Computed values

r2SCAN+rVV10 gives antifluorite K2O (Fm-3m) a ρ_calc of 2.48 g cm⁻³ and a cohesive energy (E_coh) of 2.78 eV atom⁻¹. As measured, K2O (Fm-3m) has a density of 2.32 g/cm³ (cubic, 293 K, listed as specific gravity) and a cohesive energy of 2.73 eV per atom (atomization enthalpy at 298 K, from measured heats, thermochemical cycle).